{"compound": "(110) surface of NiF₂", "system": "reaction Ni* + 2 F* + 2 SiI4(g) → Ni vacancy + NiI2(g) + 2 SiFI3(g) at a top Ni atom (originally bonded to 5 F), surface unit cell of 1.20 nm²", "method": "rev-vdW-DF2//r²SCAN+rVV10", "remark": "r2SCAN+rVV10 missed its lab check on which materials etch; its electronic state is in doubt", "overall reaction energy per removed atom [eV]": 1.40}